First-principles data

When TiSiO4 (Pmmm) is calculated with HSE06, the theoretical smallest direct gap is 2.910 eV.

When Ni3Au4 (#139) (+1.2% uniaxial strain along [100]) is calculated with r²SCAN, the density of states within about 0.2 eV of the Fermi level is 0.749 states/eV per atom, the spin polarisation near the Fermi level is -30.08 % and the largest spin moment on one atom is 0.653 μB.

Experimentally, CdGeP2 (I-42d) has a band gap of 1.72 eV (chalcopyrite). When chalcopyrite CdGeP2 (#122) is calculated with r2SCAN-L, the theoretical smallest direct gap is 0.990 eV.

When IrNi5 (C2/m) (-0.8% uniaxial strain along [001]) is calculated with PBEsol, the longest distance from Ir to its first shell of neighbours is 2.513 Å and the mean transverse strain is 0.240 %.

When CoNi2Cd (P4/mmm) is calculated with PET-OMat-S (machine-learned potential) (remark: without LO-TO splitting), the top optical phonon is 255 cm-1.

When ZnMgSe2 (#8) (Cm order) is calculated with PBEsol, the hole mass (harmonic mean over directions) is 0.357 m_e and the energy relative to the Pmc21 order is 2.872 meV/atom.

When ScInPbI6 (#149) is calculated with r²SCAN (remark: without LO-TO splitting), the top optical phonon is 191 cm-1.

We ran r²SCAN on Sc2InGaO6 (#146) and found that its lattice constant a is 5.301 Å, its lattice constant c is 14.20 Å, its density is 5.339 g/cm³, its mean distance to the nearest neighbour is 2.028 Å, its shortest distance from Sc to its first shell of neighbours is 2.057 Å and its longest distance from Sc to its first shell of neighbours is 2.195 Å.

We ran MN15-L on β-acetonitrile (C2H3N) (#36) (at 3 GPa) and found that its hole mass (harmonic mean over directions) is 1.450 m_e.

Measurements on BiFeO3 (perovskite) find a saturation moment per atom of 0.01 μB (in a saturating field, 5 K, weak ferromagnetism of canted antiferromagnet, epitaxial film, SQUID magnetometry). We ran HSE06 on rhombohedral BiFeO3 (+2% biaxial strain in the (11-20) plane) and found that its net moment is 0.00 μB/atom.

We ran r²SCAN on Nb3PdO8 (#8) and found that its volume is 15.2 Å³/atom.

When In2GaAlO6 (#8) (+1% biaxial strain in the (010) plane) is calculated with SevenNet-0 (machine-learned potential), the energy relative to the unstrained cell is 1.811 meV/atom and the mean in-plane stress, positive in tension is 2.323 GPa.

We ran r2SCAN+SOC on NbWMoSe6 (#8) and found that its density of states within about 0.2 eV of the Fermi level is 0.371 states/eV per atom.

When Nb4W2CoNi (R-3m) is calculated with MACE-MPA-0 (machine-learned potential), the shear modulus (Hill average) is 64.45 GPa, the Young's modulus (Hill average) is 175.5 GPa, the elastic constant C11 is 300.0 GPa, the elastic constant C12 is 169.3 GPa, the elastic constant C13 is 162.5 GPa and the elastic constant C33 is 309.0 GPa.

When TaNbSe5 (#12) is calculated with r²SCAN, the density is 5.569 g/cm³, the mean distance to the nearest neighbour is 2.501 Å, the lattice constant a is 16.37 Å, the lattice constant b is 9.970 Å, the lattice constant c is 5.147 Å and the β of the conventional cell is 108.3 °.

We ran r²SCAN on NiPdIn2 (#47) (Pmmm order) and found that its theoretical band gap is 0.00 eV.

We ran MS-B86bl on CrAg5 (#65) (spins up-up-down) and found that its net moment is 0.26 μB/atom.

When EuI3 (#176) is calculated with PBEsol, the density is 5.958 g/cm³, the mean distance to the nearest neighbour is 3.196 Å, the lattice constant a is 8.844 Å, the lattice constant c is 4.384 Å and the mean distance from the I site to its 11 nearest neighbours is 3.707 Å.

When HfV3O8 (#12) is calculated with PBEsol, the net moment is 0.25 μB/atom.

We ran SevenNet-l3i5 (machine-learned potential) on Ti2TaSn (P42/mmc) (-2% biaxial strain in the (001) plane) and found that its energy relative to the unstrained cell is 10.57 meV/atom and its mean in-plane stress, positive in tension is -4.649 GPa.

We ran HSE06 on PdHgIn4 (#123) (on the lattice of PdZnIn4) and found that its density of states within about 0.2 eV of the Fermi level is 0.273 states/eV per atom.

When AuSbAs (#198) (on the lattice of AuBiAs) is calculated with PBEsol, the density of states within about 0.4 eV of the Fermi level is 0.418 states/eV per atom, the shear modulus (Hill average) is 25.88 GPa, the Young's modulus (Hill average) is 69.33 GPa, the elastic constant C11 is 117.8 GPa, the elastic constant C12 is 49.29 GPa and the elastic constant C44 is 21.42 GPa.

In the lab, Pb2SiO4 (P2/m) at ambient pressure shows a density of 7600 kg/m³. When Pb2SiO4 (#62) (at 7.5 GPa) is calculated with r²SCAN, the lattice constant a is 7.159 Å, the lattice constant b is 5.450 Å, the lattice constant c is 9.873 Å, the density is 8.732 g/cm³, the mean distance to the nearest neighbour is 1.836 Å and the shortest distance from O to its first shell of neighbours is 1.618 Å.

We ran r²SCAN on HfCr4Ga3 (#123) and found that its transverse speed of sound in a polycrystal is 2.891 km/s and its elastic Debye temperature is 386.6 K.